Y2MgS4 in #36, neutral Mg vacancy defect (Vac_Mg), supercell of 28 atoms by PBEsol => calculated max. energy gap near E_F 1.184 eV, calculated HOMO-LUMO gap 0.000 eV; vs expt.: undoped Y2MgS4 (phase not stated): band gap = 2.38 eV (monoclinic)
Zn4KP3 in #166 by mTASK => calculated max. energy gap near E_F 1.173 eV, calculated HOMO-LUMO gap 1.173 eV
Pt2RhMg3 in #164, neutral Rh vacancy defect (Vac_Rh), supercell of 48 atoms by HSE06 => density of states N(E) averaged over approximately E_F ± 0.4 eV 0.184 states/eV per atom
RhMn4Ta in #216, substitutional vanadium on the Mn site, site fraction 1/16 by LDA (remark: doubtful: it includes the strain energy of another functional's geometry) => substitution energy 0.0 eV
SnSiGe2C4 in #24 by r²SCAN => mixing energy relative to SiGeC2 and SnGeC2 in the P-4m2 structure 6.847 meV per atom
SnPtSc(110) in #216, 11.2 Å slab by r²SCAN => average distance from each atom to its closest neighbor 2.686 angstrom, slab thickness between the outermost nuclei 9.121 angstrom, minimum interatomic distance 2.619 angstrom
CrNa3H6 in #148, substitutional Zn on the Cr site (Zn_Cr), site fraction 1/7 by r²SCAN => lattice parameter along the a axis 5.422 angstrom, lattice constant c 13.18 angstrom, average nearest-neighbor distance at the 6-coordinate dopant site 1.753 angstrom, relative change in mean atomic volume 0.270 %
ZnCu3Mg2 in #194 by HSE06 => density of states N(E) averaged over approximately E_F ± 0.4 eV 0.292 states/eV per atom
AuGa3Y4 in #8 by HSE06 => calculated band gap 0.0 eV
Co3Ru5(11-20) in #156, 6.6 Å slab by PBEsol => average distance from each atom to its closest neighbor 2.453 angstrom, slab thickness between the outermost nuclei 5.209 angstrom, minimum interatomic distance 2.302 angstrom
FeLa2MgO6 in #148, neutral O self-interstitial (O_i), 40-atom supercell, elemental reference states by HSE06 (remark: doubtful: it includes the strain energy of another functional's geometry) => defect formation enthalpy ΔH_f 2.3 eV
IrMoNbZr in #216, neutral Zr-on-Ir antisite (Zr_Ir), supercell of 32 atoms by HSE03 => density of states N(E) averaged over approximately E_F ± 0.4 eV 0.399 states/eV per atom
RuCuGa2 in P4/mmm by HSE06 => calculated band gap 0.0 eV
K3RbCl8 in #1 by PBEsol => formation energy from the elements -1.4 eV per atom
Al6AgNiPt2(11-20) in #156, 8.4 Å slab by PBEsol => work function φ 4.8 eV
Heusler Co2MnGe by r2SCAN+rVV10 => density of states N(E) averaged over approximately E_F ± 0.4 eV 0.372 states/eV per atom, spin polarization near E_F 60.87 %, maximum local spin moment 3.222 μ_B; vs expt.: ordered moment = 3.61 μB (for Mn, spin moment, neutron scattering)
Ga2InTe2Se in #8, 2D sheet, 2-layer slab by PBEsol+D3 => electron band mass 0.23 m_0
Ca2MnI6 in R-3, sheet, 2 layers by r2SCAN+rVV10 => maximum local spin moment 4.654 μ_B
AlPt6Mg5(001) in #71, 6.2 Å slab by r2SCAN+SOC => work function φ 4.2 eV
Sr3Rh2Zn in R-3c by AM05 => density of states N(E) averaged over approximately E_F ± 0.4 eV 0.460 states/eV per atom
GeSi5 in C2 by PBEsol => calculated max. energy gap near E_F 0.352 eV, calculated HOMO-LUMO gap 0.352 eV
ZrIrP in P-62m, (10-10) surface, 16.6 Å film by r²SCAN => density of states N(E) averaged over approximately E_F ± 0.2 eV 0.434 states/eV per atom
Al2Pd in #225 by LDA => density of states N(E) averaged over approximately E_F ± 0.2 eV 0.385 states/eV per atom, mean carrier speed at the Fermi energy 10.62 10⁵ m/s
Ba3Pd7Ag2 in C2/m, In substituting for Ag, 1 in 6 by BLYP (remark: doubtful: it includes the strain energy of another functional's geometry) => substitution energy -0.4 eV
RhCo2 in P4/nmm, (101) surface, 10.0 Å film by LDA => magnetization M 1.2 μB per atom
AlCu6Ni in #123 by WC => density of states N(E) averaged over approximately E_F ± 0.4 eV 0.379 states/eV per atom
HfSnS2Se2 in P3m1, Pb substituting for Sn (next to 6 Se), 1 in 8 by HSE06+D3(BJ) (remark: doubtful) => calculated max. energy gap near E_F 0.484 eV
AlCoV2 in #139, neutral vanadium-on-Al antisite, supercell of 32 atoms by r²SCAN => average outward displacement of the defect's nearest neighbors -0.014 angstrom, maximum host-atom displacement Δr_max 0.080 angstrom
SnAlO3 in #162, substitutional Cd on the Al site (Cd_Al), site fraction 1/6 by mBEEF => net magnetic moment of the simulation cell (spin only) 1 μ_B, maximum local spin moment 0.118 μ_B
AlIn3Zn2O8 in #166, substitutional Pb on the In site (Pb_In), site fraction 1/6 by r²SCAN => lattice parameter along the a axis 6.240 angstrom, lattice constant c 15.13 angstrom, average nearest-neighbor distance at the 6-coordinate dopant site 2.273 angstrom, relative change in mean atomic volume 2.308 %
Cs5KS6 in Amm2 by PET-OMAD-S (machine-learned potential) => formation energy from the elements -1.0 eV per atom
GaFe3Si2 in #191 by LDA => magnetization M 0.7 μB per atom